* monoclinic HfO2 in P21/c, Ba on Hf's site next to Ba on Hf's site, charge -1, spin 1/2, about C1 symmetry: r2SCAN on HSE06 geometries (remark: this charge is never the stable one) total spin population on the Ba atoms 0.02 electrons, total spin population on the Hf atoms -0.02 electrons, total spin population on the O atoms 1.00 electrons